DD-r²SCANH gives a Cu substitutional on Ag (CuAg) in AgC4N3 (space group Ima2) (1 in 4) a calculated widest gap near the Fermi level of 5.399 eV and a calculated gap between filled and empty levels of 5.399 eV.
LDA (VWN) predicts that a P substitutional on O (PO) (next to 1 Ca, 1 O and 2 Zr) in CaZr2TeO8 (space group Cmmm) (12.5% P) has a calculated widest gap near the Fermi level of 0.910 eV and a calculated gap between filled and empty levels of 0.000 eV.